Calculated properties

## MnFe6Sc4GaO18 [P2_1/c]
r²SCAN+U+rVV10 results
formation enthalpy: -2.46 eV/atom

## SrRu2Si [Pnma]
DFT-r2SCAN results
formation enthalpy: -0.04 eV/atom